Simulation summary

W self-diffusion along the coherent interface of W(001) with TiN(001), matched at 1:1 surface cells, rotated by 0°, TiN strained by 5.9% and 5.9% by r²SCAN (remark: this method missed its lab check; an idealized interface) => VFE of W 3.08 eV, W self-interstitial atom formation energy 7.50 eV